First-principles data

BeGeTh (space group P63/mmc, #194)
functional: r2SCAN+rVV10
ħω_p (minimum over directions): 2.76 eV
maximum plasma frequency over all directions: 3.26 eV
root-mean-square Fermi speed ⟨v_F²⟩^(1/2): 6.48 10⁵ m/s
ρλ product: 33.7 10⁻¹⁶ Ω m²
ρλ along the best axis: 31.0 10⁻¹⁶ Ω m²
resistivity times electron mean free path along the axis where the product is largest: 40.8 10⁻¹⁶ Ω m²